First-principles data

LaAg$_{2}$GaS$_{4}$ [I$\bar{4}$, No. 82] by DFT-HSE06 (remark: without LO-TO splitting) → top optical phonon 343 cm⁻¹